{"formula": "Cu₂O(100) with 5.6 bridging OH per 100 Å² (model for the native oxide on copper)", "case": "reaction Ru(EtCp)2 → C14H17Ru* + H* (by C-H scission, and then H2O leaves to the gas; Ru(EtCp)2 = bis(ethylcyclopentadienyl)ruthenium) at a full inhibitor layer of ethanol (bound by EtOH + OH* → C2H5O* + H2O; 5.6 per nm²), less one molecule per cell,, 1.43 nm² periodic slab model", "xc": "optB88-vdW//r2SCAN+rVV10", "remark": "not checked against measurements", "reaction energy (from the separated reactants to the adsorbed products) [eV]": 0.49, "reaction energy (from the separated reactants to the separated products) [eV]": 0.93}
{"formula": "the reaction O2* → 2 O* on Ru(0001) precovered with 5.9 C2H5 per nm²", "case": "1.02 nm² cell", "xc": "harmonic transition-state theory on RPBE//rev-vdW-DF2", "remark": "an adsorbed state may be short-lived; no saddle was found on the path", "log10 of the forward rate constant in s⁻¹ (200 °C)": 11.7, "log10 of the forward rate constant in s⁻¹ (300 °C)": 12.0, "log10 of the forward rate constant in s⁻¹ (400 °C)": 12.2}
{"formula": "atomic F adsorbed on Ni/Si-terminated NiSi(010) (axes b < a < c)", "xc": "detailed balance with unit sticking on optB88-vdW//rev-vdW-DF2", "remark": "the same calculation in rev-vdW-DF2 missed its lab check on binding energies", "log10 of the desorption rate constant in s⁻¹ (200 °C)": -42.8, "log10 of the desorption rate constant in s⁻¹ (300 °C)": -32.8, "log10 of the desorption rate constant in s⁻¹ (400 °C)": -25.8}
{"formula": "In-deficient site (V_In) with 2 H added, close to the a-Al₂O₃/a-In₃GaZn₂O₈ interface", "case": "in the amorphous In₃GaZn₂O₈, 2.3 Å away from interface 1", "xc": "HSE06 hybrid DFT", "remark": "one site in one model; the defect moves or rebonds away from this site; not checked against measurements", "passivation reaction energy (negative if exothermic) exchanging atoms with H2 molecules (Fermi level at mid-gap of amorphous In3GaZn2O8) [eV]": -4.88}